formula; case; theory; remark; solution energy (taking up bixbyite Dy2O3 and giving off monoclinic HfO2) [eV per Dy]
unsupported (1̄11) nanosheet comprising 6 cationic layers of m-HfO₂ (P21/c); Hf-site Dy doping at mid-thickness, 2 Dy and 1 vacant O site per 44 Å² of film, uncapped; one-shot HSE06 on r²SCAN+rVV10 orbitals and geometries; not checked against measurements; 0.770